First-principles data

cesium thallium oxide (CsTlO₂) (#166), evaluated at temperature T = 300 K; r2SCAN; frequency below which heat is carried in 100 nm grains (50%): 72 cm-1; frequency below which heat is carried in 100 nm grains (90%): 200 cm-1
CrSbTe (#198), evaluated at temperature T = 300 K; r2SCAN; frequency below which heat is carried in 100 nm grains (50%): 64 cm-1; frequency below which heat is carried in 100 nm grains (90%): 96 cm-1
barium indium arsenide (BaIn₂As₂) (#10), evaluated at temperature T = 300 K; r²SCAN+rVV10; frequency below which heat is carried in 100 nm grains (50%): 49 cm-1; frequency below which heat is carried in 100 nm grains (90%): 96 cm-1
MgCdSe2 (Pc), at 300 K; r²SCAN+rVV10; frequency below which heat is carried in 100 nm grains (50%): 43 cm-1; frequency below which heat is carried in 100 nm grains (90%): 100 cm-1